Calculated properties

wurtzite aluminium arsenide (P6_3mc), Te(As) | the study of a defect in HSE06 (with r²SCAN+rVV10's lattice and size correction) | Te's donor level below the conduction-band bottom, by HSE06: 0.12 eV | defect's acceptor level by HSE06, above the valence-band top: 2.28 eV | defect's deepest level by HSE06, from the nearer band edge: 0.12 eV